DFT results

1. alpha-Si3N4, gallium substituting for silicon (Ga_Si) (site 1 of 2), 1 of 12 replaced: MS2 (remark: doubtful: it includes the strain energy of another functional's geometry) energy of substitution 3.89 eV
2. rock-salt PbSe in Fm-3m, cubic, arsenic substituting for selenium (As_Se), 1 of 16 replaced: AM05 energy of substitution 1.62 eV
3. Pd3Ni3GeSi2 in P3, trigonal, zinc substituting for silicon (Zn_Si) (next to 3 Ni and 6 Pd), 1 of 6 replaced: PBE energy of substitution 1.04 eV
4. wurtzite BP, silicon substituting for phosphorus (Si_P), 1 of 18 replaced: PBE (remark: doubtful: it includes the strain energy of another functional's geometry) energy of substitution 1.60 eV
5. In4GaAlP6 in Pm, monoclinic, arsenic substituting for phosphorus (As_P) (next to 2 Ga and 2 In), 1 of 12 replaced: PBE energy of substitution 0.04 eV
6. TaMoC2 in P-6m2, hexagonal, oxygen substituting for carbon (O_C), 1 of 24 replaced: PBE energy of substitution -3.47 eV
7. BaSrTi2O6 in I4mm, F substituting for O (6-fold site), 1 in 18: PBEsol energy of substitution -0.63 eV
8. In in I4/mmm, tetragonal, lead at a substitutional site (Pb_In), 1 of 27 replaced: LDA (remark: doubtful: it includes the strain energy of another functional's geometry) energy of substitution 0.05 eV
9. In2Ga2Se3Te in P3m1, trigonal, silicon substituting for gallium (Si_Ga) (next to 1 In and 3 Se), 1 of 8 replaced: vdW-DF-cx (remark: doubtful: it includes the strain energy of another functional's geometry) energy of substitution 1.60 eV
10. CaCuP in P63/mmc, hexagonal, magnesium substituting for copper (Mg_Cu), 1 of 8 replaced: r2SCAN energy of substitution 1.14 eV
11. ordered CdTe0.5Se0.5 in P-4m2, tetragonal, indium substituting for cadmium (In_Cd), 1 of 16 replaced: PBE (remark: doubtful) energy of substitution 0.62 eV
12. WMoO6 in P4mm, Ta substituting for Mo, 1 in 4: PBE energy of substitution -1.46 eV
13. Se in P3121, trigonal, iodine at a substitutional site (I_Se), 1 of 27 replaced: PBE+D3(BJ) energy of substitution 0.65 eV
14. Sb3TeSe2 in P-3m1, trigonal, sulfur substituting for tellurium (S_Te), 1 of 8 replaced: PET-OMat-S+D3(BJ) (machine-learned potential) energy of substitution -0.17 eV
15. TiTa3Al2C2 in P3m1, trigonal, nitrogen substituting for carbon (N_C) (next to 6 Ta), 1 of 8 replaced: r2SCAN energy of substitution -0.46 eV
16. Si2GeN4 in P21/m, C substituting for N (site 4 of 4), 1 in 16: PBE+D3(BJ) (remark: doubtful: it includes the strain energy of another functional's geometry) energy of substitution 3.46 eV
17. Sn4S3Se5 in Pm, Bi substituting for S (site 1 of 3), 1 in 6: LDA (remark: doubtful: it includes the strain energy of another functional's geometry) energy of substitution 1.32 eV
18. ZrSnSe3Te in P3m1, trigonal, indium substituting for tin (In_Sn), 1 of 4 replaced: rev-vdW-DF2 (remark: doubtful: it includes the strain energy of another functional's geometry) energy of substitution 0.06 eV
19. NbRu2Al in Fm-3m, Ti substituting for Nb, 1 in 8: LDA (remark: doubtful: it includes the strain energy of another functional's geometry) energy of substitution -0.78 eV
20. Bi2Sb2S3Te3, lead substituting for antimony (Pb_Sb) (site 1 of 2) in a sheet, 1 of 4 replaced: PBE energy of substitution 0.13 eV
21. ordered Mg2Si0.25Ge0.75 in Pm-3m, cubic, bismuth substituting for magnesium (Bi_Mg), 1 of 16 replaced: vdW-DF-cx (remark: doubtful: it includes the strain energy of another functional's geometry) energy of substitution 1.72 eV
22. ordered GaSe0.25S0.75 in P3m1, trigonal, chlorine substituting for selenium (Cl_Se), 1 of 4 replaced: MACE-MPA-0+D3(BJ) (machine-learned potential) energy of substitution -0.32 eV
23. In2GaAl3N6 in Cm, Zr substituting for In (site 1 of 2), 1 in 6: SevenNet-0 (machine-learned potential) energy of substitution -2.97 eV
24. PbCdTe2 in R-3m, rhombohedral, bromine substituting for tellurium (Br_Te), 1 of 14 replaced: PBE+rVV10L (remark: doubtful: it includes the strain energy of another functional's geometry) energy of substitution -1.00 eV
25. Sr2ZrTiO6 in I4/m, tetragonal, niobium substituting for zirconium (Nb_Zr), 1 of 4 replaced: PBEsol energy of substitution 1.99 eV
26. Mg2AsH in P4/mmm, tetragonal, tellurium substituting for arsenic (Te_As), 1 of 8 replaced: PBEsol energy of substitution 0.00 eV
27. CdSnS3 in R32, rhombohedral, antimony substituting for tin (Sb_Sn), 1 of 6 replaced: MACE-MPA-0 (machine-learned potential) energy of substitution 0.70 eV
28. NbAsP in C2/m, O substituting for P, 1 in 12: MACE-MPA-0 (machine-learned potential) energy of substitution -0.31 eV
29. WMoS3Se in P3m1, trigonal, chromium substituting for molybdenum (Cr_Mo), 1 of 4 replaced: PBE+D3(BJ) (remark: doubtful) energy of substitution 0.71 eV
30. Cd6SSe5 in R3, rhombohedral, gold substituting for cadmium (Au_Cd) (site 3 of 4), 1 of 12 replaced: r2SCAN+D3(BJ) (remark: doubtful: it includes the strain energy of another functional's geometry) energy of substitution 2.52 eV
31. BaZnOS in Cmcm, orthorhombic, strontium substituting for barium (Sr_Ba), 1 of 8 replaced: PET-OMAD-S (machine-learned potential) energy of substitution 0.06 eV
32. TaWMoP3 in P3m1, trigonal, titanium substituting for tantalum (Ti_Ta), 1 of 4 replaced: PBE energy of substitution -0.66 eV